First-principles data

compound & space group & theory & result \\
\hline
Y$_2$CSe & #194 & r2SCAN & Bader volume averaged over Y sites 14.7 Å3; Bader volume averaged over C sites 21.7 Å3; Bader volume averaged over Se sites 30.3 Å3 \\
La2Ni4BiAs3 & P-4m2 & r2SCAN & Bader volume averaged over La sites 21.1 Å3; Bader volume averaged over Ni sites 14.0 Å3; Bader volume averaged over Bi sites 22.8 Å3; Bader volume averaged over As sites 20.6 Å3 \\